First-principles data

At the DFT (r2SCAN) level, a Zn atom (bonded to 4 O; 2.56 Å from the defect) at interstitial H (charge -1; as a hydroxyl; nearest metals Zn at 2.4 Å, Zn at 2.6 Å, Zn at 2.7 Å, Zn at 2.7 Å and Zn at 2.7 Å) in a-Ga-Zn-O (cation ratio Ga:Zn = 1:5) (remark: not checked against measurements; a learned potential made the glass; metals trap two of the electrons, and in HSE06 such forms are almost never as stable as charge +1; includes a lasting rearrangement of the glass; without the cell's charged background, about 0.2 eV higher per unit of positive charge; with the core hole its sign may differ) shows a Zn 1s binding energy shift in the initial-state approximation, relative to the Zn mean in the pristine film of -0.26 eV and an initial-state ΔBE(Zn 1s) vs. the same atom without the defect of -0.32 eV.

At the DFT (r2SCAN) level, a Zn atom (bonded to 4 O; 2.95 Å from the defect) at an O vacancy holding one H (charge +1; as H on metal; the missing O was bonded to 1 In and 2 Ga; nearest metals Ga at 1.8 Å, In at 2.3 Å, Zn at 2.8 Å, Zn at 2.8 Å and Zn at 3.1 Å) in amorphous multicomponent oxide with In, Ga and Zn cations in a mole ratio of 1:2:1 (remark: not checked against measurements; a learned potential made the glass; without the cell's charged background, about 0.2 eV higher per unit of positive charge; with the core hole its sign may differ) shows a Zn 1s binding energy shift in the initial-state approximation, relative to the Zn mean in the pristine film of 0.13 eV and an initial-state ΔBE(Zn 1s) vs. the same atom without the defect of -0.09 eV.

At the DFT (r2SCAN) level, a Zn atom (bonded to 3 O; to 4 O without the defect; 2.65 Å from the defect) at an O vacancy (charge +2; the missing O was bonded to 2 In and 2 Zn; nearest metals Zn at 2.2 Å, In at 2.5 Å, Zn at 2.6 Å, In at 2.6 Å and Zn at 3.3 Å) in a-In-Zn-O (cation ratio In:Zn = 1:2) (remark: not checked against measurements; a learned potential made the glass; without the cell's charged background, about 0.2 eV higher per unit of positive charge; with the core hole its sign may differ) shows a Zn 1s binding energy shift in the initial-state approximation, relative to the Zn mean in the pristine film of 0.93 eV and an initial-state ΔBE(Zn 1s) vs. the same atom without the defect of 1.06 eV.

At the DFT (r2SCAN) level, a Zn atom (bonded to 4 O; 2.98 Å from the defect) at interstitial H (charge +1; as a hydroxyl; nearest metals Zn at 2.3 Å, Zn at 2.4 Å, Ga at 2.5 Å, Zn at 2.8 Å and Zn at 3.0 Å) in amorphous Ga-Zn oxide (Ga:Zn = 1:2) (remark: not checked against measurements; a learned potential made the glass; without the cell's charged background, about 0.2 eV higher per unit of positive charge; with the core hole its sign may differ) shows a Zn 1s binding energy shift in the initial-state approximation, relative to the Zn mean in the pristine film of -0.26 eV and an initial-state ΔBE(Zn 1s) vs. the same atom without the defect of -0.07 eV.

According to DFT (r2SCAN), a Zn atom (bonded to 4 O; to 3 O without the defect; 2.55 Å from the defect) at interstitial H (charge -1; as a hydroxyl; nearest metals Zn at 2.4 Å, Zn at 2.4 Å, Zn at 2.5 Å, Zn at 2.6 Å and Ga at 2.7 Å) in amorphous Ga-Zn oxide (Ga:Zn = 1:1) (remark: not checked against measurements; a learned potential made the glass; metals trap two of the electrons; includes a lasting rearrangement of the glass; without the cell's charged background, about 0.2 eV higher per unit of positive charge; with the core hole its sign may differ) has a Zn 1s binding energy shift in the initial-state approximation, relative to the Zn mean in the pristine film of -0.04 eV and an initial-state ΔBE(Zn 1s) vs. the same atom without the defect of -0.73 eV.

At the DFT (r2SCAN) level, a Zn atom (bonded to 4 O; 2.75 Å from the defect) at an O vacancy (charge +2; the missing O was bonded to 3 In and 1 Zn; nearest metals Zn at 2.0 Å, In at 2.2 Å, In at 2.6 Å, Zn at 2.8 Å and In at 3.2 Å) in amorphous multicomponent oxide with In, Ga and Zn cations in a mole ratio of 2:1:2 (remark: not checked against measurements; a learned potential made the glass; without the cell's charged background, about 0.2 eV higher per unit of positive charge; with the core hole its sign may differ) shows a Zn 1s binding energy shift in the initial-state approximation, relative to the Zn mean in the pristine film of 0.19 eV and an initial-state ΔBE(Zn 1s) vs. the same atom without the defect of 0.15 eV.

According to DFT (r2SCAN), a Zn atom (bonded to 4 O; 3.89 Å from the defect) at interstitial H (charge -1; as a hydroxyl; nearest metals In at 2.6 Å, In at 2.7 Å, In at 2.7 Å, In at 2.8 Å and In at 2.9 Å) in amorphous multicomponent oxide with In, Ga and Zn cations in a mole ratio of 2:3:1 (remark: not checked against measurements; a learned potential made the glass; it may ionize in a larger cell; metals trap two of the electrons, and in HSE06 such forms are almost never as stable as charge +1; includes a lasting rearrangement of the glass; without the cell's charged background, about 0.2 eV higher per unit of positive charge; with the core hole its sign may differ) has a Zn 1s binding energy shift in the initial-state approximation, relative to the Zn mean in the pristine film of 0.12 eV and an initial-state ΔBE(Zn 1s) vs. the same atom without the defect of 0.09 eV.

At the DFT (r2SCAN) level, a Zn atom (bonded to 4 O; 3.62 Å from the defect) at interstitial H (charge -1; as a hydroxyl; nearest metals Zn at 2.5 Å, Zn at 2.5 Å, Zn at 2.7 Å, Ga at 2.8 Å and In at 3.1 Å) in amorphous In-Ga-Zn oxide (In:Ga:Zn = 1:1:2) (remark: not checked against measurements; a learned potential made the glass; it may ionize in a larger cell; metals trap two of the electrons, and in HSE06 such forms are almost never as stable as charge +1; includes a lasting rearrangement of the glass; without the cell's charged background, about 0.2 eV higher per unit of positive charge; with the core hole its sign may differ) shows a Zn 1s binding energy shift in the initial-state approximation, relative to the Zn mean in the pristine film of 0.07 eV and an initial-state ΔBE(Zn 1s) vs. the same atom without the defect of 0.09 eV.

At the DFT (r2SCAN) level, a Zn atom (with a share of the trapped electrons; neighbours O at 1.95 and 2.00 Å; nearest metal Zn at 2.37 Å; 4.43 Å from the defect) at interstitial H (charge -1; as a hydroxyl; nearest metals Zn at 2.4 Å, Zn at 2.5 Å, Zn at 2.7 Å, Zn at 2.8 Å and Zn at 2.8 Å) in a-In-Zn-O (cation ratio In:Zn = 1:5) (remark: not checked against measurements; a learned potential made the glass; it may ionize in a larger cell; metals trap two of the electrons, and in HSE06 such forms are almost never as stable as charge +1; without the cell's charged background, about 0.2 eV higher per unit of positive charge; with the core hole its sign may differ) shows a Zn 1s binding energy shift in the initial-state approximation, relative to the Zn mean in the pristine film of 0.93 eV and an initial-state ΔBE(Zn 1s) vs. the same atom without the defect of 0.42 eV.

At the DFT (r2SCAN) level, a Zn atom (bonded to 4 O; 2.81 Å from the defect) at an O vacancy holding two H (charge 0; as two H on metals; the missing O was bonded to 3 Ga; nearest metals Ga at 1.7 Å, Ga at 1.9 Å, Ga at 2.1 Å, Zn at 2.9 Å and Ga at 3.0 Å) in a-Ga-Zn-O (cation ratio Ga:Zn = 5:1) (remark: not checked against measurements; a learned potential made the glass; with the core hole its sign may differ) shows a Zn 1s binding energy shift in the initial-state approximation, relative to the Zn mean in the pristine film of 0.38 eV and an initial-state ΔBE(Zn 1s) vs. the same atom without the defect of -0.12 eV.

At the DFT (r2SCAN) level, a Zn atom (bonded to 4 O; 2.51 Å from the defect) at interstitial H (charge -1; as H on metal; nearest metals In at 1.8 Å, Ga at 1.9 Å, Zn at 2.5 Å, Zn at 3.2 Å and In at 3.3 Å) in amorphous multicomponent oxide with In, Ga and Zn cations in a mole ratio of 2:1:3 (remark: not checked against measurements; a learned potential made the glass; usually not the lowest form at this charge; includes a lasting rearrangement of the glass; without the cell's charged background, about 0.2 eV higher per unit of positive charge; with the core hole its sign may differ) shows a Zn 1s binding energy shift in the initial-state approximation, relative to the Zn mean in the pristine film of -0.31 eV and an initial-state ΔBE(Zn 1s) vs. the same atom without the defect of 0.08 eV.

According to DFT (r2SCAN), a Zn atom (bonded to 4 O; 3.12 Å from the defect) at interstitial H (charge -1; as a hydroxyl; nearest metals In at 2.4 Å, In at 2.6 Å, Zn at 2.6 Å, Zn at 2.8 Å and Ga at 2.9 Å) in a-InGaZnO4 cooled at a rate of 270 × 10¹² K/s (remark: not checked against measurements; a learned potential made the glass; it may ionize in a larger cell; metals trap two of the electrons, and in HSE06 such forms are almost never as stable as charge +1; includes a lasting rearrangement of the glass; without the cell's charged background, about 0.2 eV higher per unit of positive charge; with the core hole its sign may differ) has a Zn 1s binding energy shift in the initial-state approximation, relative to the Zn mean in the pristine film of -0.02 eV and an initial-state ΔBE(Zn 1s) vs. the same atom without the defect of 0.05 eV.

At the DFT (r2SCAN) level, a Zn atom (bonded to 4 O; 3.17 Å from the defect) at an O vacancy with one H 2.6 Å away (charge -1; as H on metal; the missing O was bonded to 3 In; the metals nearest to the vacant site are In at 1.9 Å, In at 2.2 Å, In at 2.3 Å, In at 2.9 Å and Zn at 3.2 Å) in amorphous In-Ga-Zn oxide (In:Ga:Zn = 10:1:1) (remark: not checked against measurements; a learned potential made the glass; it may ionize in a larger cell; metals trap two of the electrons, and in HSE06 such forms are almost never as stable as charge +1; without the cell's charged background, about 0.2 eV higher per unit of positive charge; with the core hole its sign may differ) shows a Zn 1s binding energy shift in the initial-state approximation, relative to the Zn mean in the pristine film of -0.20 eV and an initial-state ΔBE(Zn 1s) vs. the same atom without the defect of -0.03 eV.

According to DFT (r2SCAN), a Zn atom (bonded to 4 O; 3.46 Å from the defect) at interstitial H (charge -1; as a hydroxyl; nearest metals Ga at 2.3 Å, Zn at 2.3 Å, Zn at 2.6 Å, Zn at 2.7 Å and Zn at 2.8 Å) in amorphous multicomponent oxide with In, Ga and Zn cations in a mole ratio of 1:3:6 (remark: not checked against measurements; a learned potential made the glass; metals trap two of the electrons, and in HSE06 such forms are almost never as stable as charge +1; without the cell's charged background, about 0.2 eV higher per unit of positive charge; with the core hole its sign may differ) has a Zn 1s binding energy shift in the initial-state approximation, relative to the Zn mean in the pristine film of 0.13 eV and an initial-state ΔBE(Zn 1s) vs. the same atom without the defect of 0.03 eV.

According to DFT (r2SCAN), a Zn atom (neighbours O at 1.93, 1.95 and 2.07 Å; H at 1.68 Å; nearest metal Ga at 3.03 Å; 1.68 Å from the defect) at an O vacancy holding one H (charge -1; as H on metal; the missing O was bonded to 2 In, 1 Ga and 1 Zn; nearest metals In at 1.7 Å, Ga at 1.8 Å, Zn at 2.3 Å, In at 2.5 Å and Zn at 3.8 Å) in amorphous multicomponent oxide with In, Ga and Zn cations in a mole ratio of 4:1:1 (remark: not checked against measurements; a learned potential made the glass; metals trap two of the electrons, and in HSE06 such forms are almost never as stable as charge +1; without the cell's charged background, about 0.2 eV higher per unit of positive charge; with the core hole its sign may differ) has a Zn 1s binding energy shift in the initial-state approximation, relative to the Zn mean in the pristine film of 0.14 eV and an initial-state ΔBE(Zn 1s) vs. the same atom without the defect of 0.34 eV.

According to DFT (r2SCAN), a Zn atom (neighbours O at 1.95, 1.96, 2.01 and 2.07 Å; nearest metal Zn at 2.89 Å) in a-In-Zn-O (cation ratio In:Zn = 2:1) (defect-free, melt-quenched sample 4) (remark: not checked against measurements; a learned potential made the glass) has a Zn 1s binding energy shift in the initial-state approximation, relative to the Zn mean in the pristine film of 0.00 eV.